DFT results

Crystal, Space group, Functional, Density of states within about 0.4 eV of the Fermi level [states/eV per atom], Spin polarisation near the Fermi level [%], Largest spin moment on one atom [μB]
W2V2S5Se3, "P3m1, no. 156", r2SCAN+D3(BJ), 0.168, -43.18, 0.974